Computed values

* La2AgZn4Ge3 in C222, Al substituting for Ge (4-fold site), 1 in 9: r²SCAN lattice constant a 6.089 Å, lattice parameter b 6.097 Å, c 10.65 Å, mean dopant-site bond length (CN = 4) 2.573 Å, relative change in volume per atom 0.081 %
* MnNi2Cu in I4/mmm: HSE mean density of states in a window of roughly ±0.2 eV centred on EF 0.339 states/eV per atom, spin polarization near the Fermi level -34.52 %, largest local spin magnetic moment μ_spin 3.954 μ_B